DFT results

AuCu₄Mg in F-43m; DFT (r2SCAN); electron occupation of the 3d subshell per copper atom 9.8; barycentre of the filled part of the Cu 3d band referenced to the Fermi energy -3.02 eV; electron occupation of the 5d subshell per gold atom 9.8; barycentre of the filled part of the Au 5d band referenced to the Fermi energy -4.89 eV
BiLa₃NTe in P2₁/m; r2SCAN+rVV10; electron occupation of the 6p subshell per bismuth atom 3.7; barycentre of the filled part of the Bi 6p band referenced to the Fermi energy -2.15 eV; electron occupation of the 2p subshell per nitrogen atom 3.8; barycentre of the filled part of the N 2p band referenced to the Fermi energy -2.82 eV; electron occupation of the 5s subshell per tellurium atom 1.6; barycentre of the filled part of the Te 5s band referenced to the Fermi energy -12.04 eV
CuAg2Zn8 in C2/m; DFT (r2SCAN); electron occupation of the 3d subshell per copper atom 9.8; barycentre of the filled part of the Cu 3d band referenced to the Fermi energy -3.62 eV; electron occupation of the 4d subshell per silver atom 9.8; barycentre of the filled part of the Ag 4d band referenced to the Fermi energy -5.70 eV; electron occupation of the 3d subshell per zinc atom 10; barycentre of the filled part of the Zn 3d band referenced to the Fermi energy -8.02 eV
RhZr₆As₂ in P-62m; DFT (r2SCAN); electron occupation of the 4d subshell per zirconium atom 3.1; barycentre of the filled part of the Zr 4d band referenced to the Fermi energy -1.85 eV; electron occupation of the 4d subshell per rhodium atom 8.2; barycentre of the filled part of the Rh 4d band referenced to the Fermi energy -3.38 eV; electron occupation of the 4s subshell per arsenic atom 1.5; barycentre of the filled part of the As 4s band referenced to the Fermi energy -11.63 eV
Ba₃SeS₂ in P-3m1; r2SCAN+rVV10; electron occupation of the 5p subshell per barium atom 6.0; barium 5p band centre (filled states only, valence band top at zero) -11.72 eV; electron occupation of the 4p subshell per selenium atom 5.5; selenium 4p band centre (filled states only, valence band top at zero) -0.66 eV; electron occupation of the 3p subshell per sulfur atom 5.5; sulfur 3p band centre (filled states only, valence band top at zero) -0.92 eV
Ga₂MnTi₃C₂ in P3m1; DFT (r2SCAN); electron occupation of the 3d subshell per titanium atom 2.8; barycentre of the filled part of the Ti 3d band referenced to the Fermi energy -2.40 eV; electron occupation of the 3d subshell per manganese atom 5.6; barycentre of the filled part of the Mn 3d band referenced to the Fermi energy -3.00 eV; electron occupation of the 4s subshell per gallium atom 1.2; barycentre of the filled part of the Ga 4s band referenced to the Fermi energy -6.08 eV
Y3Ir2 in P-3m1; DFT (r2SCAN); electron occupation of the 4d subshell per yttrium atom 2.0; barycentre of the filled part of the Y 4d band referenced to the Fermi energy -2.24 eV; electron occupation of the 5d subshell per iridium atom 8.1; barycentre of the filled part of the Ir 5d band referenced to the Fermi energy -2.43 eV
SrFe2Ga9 in P6/mmm; DFT (r2SCAN); electron occupation of the 3d subshell per iron atom 7.0; barycentre of the filled part of the Fe 3d band referenced to the Fermi energy -2.02 eV; electron occupation of the 4s subshell per gallium atom 1.1; barycentre of the filled part of the Ga 4s band referenced to the Fermi energy -6.28 eV; electron occupation of the 4p subshell per gallium atom 2.1; barycentre of the filled part of the Ga 4p band referenced to the Fermi energy -3.74 eV
Cd₂Au₄Ce in I4/mmm; DFT (r2SCAN); electron occupation of the 4d subshell per cadmium atom 10; barycentre of the filled part of the Cd 4d band referenced to the Fermi energy -9.35 eV
Ce₂TlNa₃Se₆ in C2/m; r2SCAN+rVV10; electron occupation of the 4p subshell per selenium atom 4.7; barycentre of the filled part of the Se 4p band referenced to the Fermi energy -2.31 eV
Au4AlGe in C2/c; DFT (r2SCAN); electron occupation of the 4p subshell per germanium atom 2.7; barycentre of the filled part of the Ge 4p band referenced to the Fermi energy -3.96 eV
Sn₂In₄Ba in P4₂/mnm; DFT (r2SCAN); electron occupation of the 5s subshell per tin atom 1.5; barycentre of the filled part of the Sn 5s band referenced to the Fermi energy -7.11 eV; electron occupation of the 5p subshell per tin atom 2.9; barycentre of the filled part of the Sn 5p band referenced to the Fermi energy -2.73 eV
Au₅Cr in Cm; DFT (r2SCAN); electron occupation of the 3d subshell per chromium atom 5.0; barycentre of the filled part of the Cr 3d band referenced to the Fermi energy -1.60 eV; electron occupation of the 5d subshell per gold atom 9.7; barycentre of the filled part of the Au 5d band referenced to the Fermi energy -4.43 eV
TmNd₂Na₃Te₆ in C2/m; r2SCAN+rVV10; electron occupation of the 5d subshell per neodymium atom 1.9; electron occupation of the 5d subshell per thulium atom 1.8; electron occupation of the 5s subshell per tellurium atom 1.7; tellurium 5s band centre (filled states only, valence band top at zero) -10.18 eV; electron occupation of the 5p subshell per tellurium atom 4.8; tellurium 5p band centre (filled states only, valence band top at zero) -1.75 eV
Ca2SiSe4 in Ama2; r2SCAN+rVV10; electron occupation of the 3p subshell per silicon atom 2.3; electron occupation of the 4p subshell per selenium atom 4.9; selenium 4p band centre (filled states only, valence band top at zero) -1.98 eV
ZnCa₂Ge in P2₁/m; DFT (r2SCAN); electron occupation of the 3d subshell per zinc atom 10; barycentre of the filled part of the Zn 3d band referenced to the Fermi energy -7.35 eV; electron occupation of the 4s subshell per germanium atom 1.7; barycentre of the filled part of the Ge 4s band referenced to the Fermi energy -8.08 eV; electron occupation of the 4p subshell per germanium atom 4.4; barycentre of the filled part of the Ge 4p band referenced to the Fermi energy -1.75 eV
Al₁₃V in C2/m; DFT (r2SCAN); electron occupation of the 3d subshell per vanadium atom 4.3; barycentre of the filled part of the V 3d band referenced to the Fermi energy -1.89 eV; electron occupation of the 3p subshell per aluminum atom 2.1; barycentre of the filled part of the Al 3p band referenced to the Fermi energy -4.34 eV
In₆PtY in P4/mmm; DFT (r2SCAN); electron occupation of the 4d subshell per yttrium atom 1.9; barycentre of the filled part of the Y 4d band referenced to the Fermi energy -2.15 eV; electron occupation of the 5d subshell per platinum atom 9.0; barycentre of the filled part of the Pt 5d band referenced to the Fermi energy -3.94 eV; electron occupation of the 5s subshell per indium atom 1.0; barycentre of the filled part of the In 5s band referenced to the Fermi energy -6.34 eV
ZrLa₂CaO₆ in R-3; DFT (r2SCAN); electron occupation of the 5d subshell per lanthanum atom 1.2; lanthanum 5d band centre (filled states only, valence band top at zero) -1.98 eV; electron occupation of the 4f subshell per lanthanum atom 0.2; lanthanum 4f band centre (filled states only, valence band top at zero) -1.19 eV; electron occupation of the 4d subshell per zirconium atom 1.7; zirconium 4d band centre (filled states only, valence band top at zero) -2.51 eV
Hf3Cr2Ga6 in Pmmn; DFT (r2SCAN); electron occupation of the 5d subshell per hafnium atom 3.2; barycentre of the filled part of the Hf 5d band referenced to the Fermi energy -2.46 eV; electron occupation of the 3d subshell per chromium atom 5.0; barycentre of the filled part of the Cr 3d band referenced to the Fermi energy -2.26 eV; electron occupation of the 4s subshell per gallium atom 1.0; barycentre of the filled part of the Ga 4s band referenced to the Fermi energy -6.98 eV
Zn₂Ni₃Ta in P4/mmm; DFT (r2SCAN); electron occupation of the 5d subshell per tantalum atom 4.2; barycentre of the filled part of the Ta 5d band referenced to the Fermi energy -2.72 eV; electron occupation of the 3d subshell per nickel atom 9.0; barycentre of the filled part of the Ni 3d band referenced to the Fermi energy -2.09 eV; electron occupation of the 3d subshell per zinc atom 10; barycentre of the filled part of the Zn 3d band referenced to the Fermi energy -7.50 eV
Mo₄V₃Ti in P4/mmm; DFT (r2SCAN); electron occupation of the 3d subshell per titanium atom 2.9; barycentre of the filled part of the Ti 3d band referenced to the Fermi energy -1.54 eV; electron occupation of the 3d subshell per vanadium atom 3.9; barycentre of the filled part of the V 3d band referenced to the Fermi energy -1.53 eV; electron occupation of the 4d subshell per molybdenum atom 5.4; barycentre of the filled part of the Mo 4d band referenced to the Fermi energy -2.01 eV
ZnCo₅Ta₂B₂ in P4/mbm; DFT (r2SCAN); electron occupation of the 5d subshell per tantalum atom 4.0; barycentre of the filled part of the Ta 5d band referenced to the Fermi energy -3.26 eV; electron occupation of the 3d subshell per cobalt atom 7.9; barycentre of the filled part of the Co 3d band referenced to the Fermi energy -2.41 eV; electron occupation of the 3d subshell per zinc atom 9.9; barycentre of the filled part of the Zn 3d band referenced to the Fermi energy -7.27 eV
Cr₂Mn₆Ca₇SrO₂₃ in P1; r2SCAN+U; electron occupation of the 3d subshell per manganese atom 4.8; manganese 3d band centre (filled states only, valence band top at zero) -4.59 eV; electron occupation of the 3d subshell per chromium atom 4.0; chromium 3d band centre (filled states only, valence band top at zero) -3.31 eV; electron occupation of the 2p subshell per oxygen atom 5.1; oxygen 2p band centre (filled states only, valence band top at zero) -3.23 eV